NiBa2O2F2 [I4/mmm, No. 139] was studied in r²SCAN+SOC, where its electronic density of states near the Fermi level (within about 0.2 eV) equals 0.257 states/eV per atom, its largest atomic spin magnetic moment equals 1.051 μB and its largest orbital moment magnitude on any atom equals 0.105 μB.
Within PET-MAD-S 1.6 (machine-learned potential), AuCuIn2Si4 [P3m1] (remark: without LO-TO splitting) is found to have a highest-frequency Γ mode without LO–TO splitting of 290 cm^-1.
Within r²SCAN, ZnRh4Zr2Sc [R-3m, No. 166] (biaxially strained by -3% in the (11-20) plane) is found to have a theoretical electronic band gap of 0.00 eV.
Within r²SCAN, Zr3Se [Cmcm] (+4.5% uniaxial strain along [010]) is found to have a theoretical electronic band gap of 0.00 eV.
Within SevenNet-0 (machine-learned potential), HHgOF [Pmn2_1, No. 31] is found to have a Hill shear modulus of 6.76 GPa, a polycrystalline Young's modulus (Hill) of 19.53 GPa, a Poisson's ratio (Voigt–Reuss–Hill average) of 0.444, an isotropic aggregate V_P of 2.976 km s⁻¹, a transverse sound velocity v_t of the polycrystalline aggregate of 0.942 km s⁻¹ and a Debye temperature Θ_D from the average sound velocity of 136.2 K.
Within r²SCAN+rVV10, CuAsSe [Pbcn] (remark: doubtful: the gap is so narrow that the bands may be crossed or inverted) is found to have a theoretical electronic band gap of 0.11 eV.
Fe2ThSi2 [I4/mmm, No. 139] (-1.2% uniaxial deformation along [100]) was studied in optB86b-vdW, where its electronic density of states near the Fermi level (within about 0.2 eV) equals 0.628 states/eV per atom.
Sn2NiAuCu [P3m1, No. 156] was studied in PET-OMat-S (machine-learned potential), where its compression modulus equals 101 GPa.
GaAlAu2Se4 [I-4, No. 82] was studied in r²SCAN0, where its theoretical electronic band gap equals 1.56 eV.
Within GGA-PBEsol, CuPt4Ba2Ge3 [P-4m2, No. 115] (in the Ba2Au4CuGe3 lattice) is found to have an electronic density of states near the Fermi level (within about 0.2 eV) of 0.580 states/eV per atom.
Within WC, CoN [P6_3mc, No. 186] (remark: doubtful: it includes the strain energy of another functional's geometry) is found to have an energy relative to zinc blende of 58.94 meV/atom.
Within r²SCAN, Li2Ti3TaO8 [P4332] is found to have a volumetric mass density of 5.091 g/cm^3, an average nearest-neighbor distance of 2.001 Å, a unit-cell edge length a of 8.474 Å and an avg. NN distance at the Ta site (6 neighbors) of 2.023 Å.
Within LDA, CrCl6 [P-31m, No. 162] is found to have an electronic density of states near the Fermi level (within about 0.2 eV) of 0.804 states/eV per atom, a DOS spin polarization near E_F of 50.91 % and a largest atomic spin magnetic moment of 0.859 μB.
TiPo [P6_3/mmc, No. 194] was studied in LDA, where its frequency of the lowest Γ-point optical mode (negative values denote imaginary frequencies) equals 96.55 cm^-1.
SmLa2O4Cl [P4/mmm] was studied in r²SCAN, where its magnetic moment per atom equals 0.62 μB/atom.
Within SevenNet-l3i5 (machine-learned potential), Ti2LaBaO6 [P4/mmm, No. 123] is found to have a frequency of the lowest Γ-point optical mode (negative values denote imaginary frequencies) of 43.87 cm^-1.